First-principles data

Within PBEsol, an Al_Sn center in zinc-blende SnGe (Al doping level: 6.25%) (remark: doubtful) is found to have a D(E) averaged from about 0.4 eV below to about 0.4 eV above EF of 0.118 states/eV per atom.

Within PBE, a Cr_Pt center (next to 2 S and 4 Se) in Pt2SSe3 in Pm (on 1 of 8 sublattice sites) is found to have a D(E) averaged from about 0.4 eV below to about 0.4 eV above EF of 0.196 states/eV per atom, a spin polarization around the Fermi energy of 7.62 %, a net magnetic moment of the simulation cell (spin only) of 2.845 Bohr magnetons and a largest local spin magnetic moment μ_spin of 3.211 Bohr magnetons.

Within LDA, Ni4AuCuSn2 in R-3m is found to have a D(E) averaged from about 0.4 eV below to about 0.4 eV above EF of 0.554 states/eV per atom.

Within PBE, Ru2Cl3Br3 in Pm (remark: doubtful) is found to have a D(E) averaged from about 0.4 eV below to about 0.4 eV above EF of 0.584 states/eV per atom.